Computed values

1. LaPtSnSi in Cmcm, cell parameters taken from LaPtGeSi: GGA-PBEsol mean density of states in a window of roughly ±0.2 eV centred on E_F 0.357 states/eV per atom
2. Pb2ZrSnO6 in Pm: SevenNet-l3i5 (machine-learned potential) E_form -1.9 eV per atom
3. IrCo6Pt in P-6m2: LDA atomic volume 11 Å³/atom
4. mu-Nb7Co6, +1% strain applied along the [1-100] axis: PET-OMAD-S (machine-learned potential) strain energy E_s 0.905 meV/atom, stress along the uniaxial loading direction (positive for tension) 2.146 GPa